[LDA] Pd10CdGaAs2 [Pmmm], Ag substituting for Pd (next to 2 As), 5% Ag (remark: doubtful: the average over energy may be far from the value at the Fermi level itself, and can even change the other way): DOS near E_F (about ±0.4 eV) = 0.244 states/eV per atom